Within r2SCAN+rVV10, the reaction Co(N2H4)* + N2H4(g) → Co(N2H4)2* at a top Co atom (originally bonded to 5 Cl) on CoCl2(10-14) (1.49 nm² cell) (remark: not checked against measurements) is found to have a reaction energy of the ligand's uptake of -1.68 eV. The reaction CdI* + F* + HI(g) → CdI2* + HF(g) at a top Cd atom (originally bonded to 7 F) on CdF2(111) (1.50 nm² cell) was studied in ωB97M-V//r2SCAN+rVV10 (remark: not checked against measurements; a state may be metastable), where its reaction energy of the ligand's uptake equals -1.05 eV. The reaction CoCl2* + NH3(g) → CoCl2(NH3)* at a top Co atom (originally bonded to 5 O) on bare CoO(100) (1.42 nm² cell) was studied in HSE06-D3(BJ)//r2SCAN+rVV10 (remark: not checked against measurements), where its reaction energy of the ligand's uptake equals -0.77 eV. Within r2SCAN+rVV10, the reaction Al(C2H5)2* + F* + Zn(C2H5)2(g) → Al(C2H5)3* + ZnF(C2H5)(g) at a top Al atom (originally bonded to 5 F) on α-AlF3(11-20) (1.39 nm² cell) (remark: not checked against measurements; a state may be metastable) is found to have a reaction energy of the ligand's uptake of 1.39 eV. Within ωB97M-V//r2SCAN+rVV10, the reaction Ca* + CH3OH(g) → Ca(OCH3)* + H* (on O) at a top Ca atom (originally bonded to 5 O) on pristine CaO(100) surface (surface unit cell of 1.37 nm²) (remark: not checked against measurements) is found to have a reaction energy of the ligand's uptake of -1.04 eV. Within RPBE//r2SCAN+rVV10, the reaction Y(hfac)2* + F* + Hhfac(g) → Y(hfac)3* + HF(g) at the added Y atom (originally bonded to 6 F) on YF$_{3}$(010) with a single extra YF$_{3}$ formula unit (surface unit cell of 1.66 nm²) (remark: not checked against measurements) is found to have a reaction energy of the ligand's uptake of 1.36 eV. Within RPBE//r2SCAN+rVV10, the reaction Ca* + pyridine(g) → Ca(py)* (py = pyridine) at a top Ca atom (originally bonded to 7 F) on CaF$_{2}$ (111) (surface unit cell of 1.52 nm²) (remark: not checked against measurements) is found to have a reaction energy of the ligand's uptake of -0.13 eV. The reaction Hf* + Cl* + H2O(g) → Hf(OH)* + HCl(g) at a top Hf atom (originally bonded to 4 O and 3 Cl) on Cl-terminated m-HfO$_{2}$(-111) (9.2 Cl nm⁻²) (surface unit cell of 1.31 nm²) was studied in HSE06-D3(BJ)//r2SCAN+rVV10 (remark: not checked against measurements; a state may be metastable; includes the strain of a crowded layer; may include a rearrangement of the surface), where its reaction energy of the ligand's uptake equals -0.93 eV.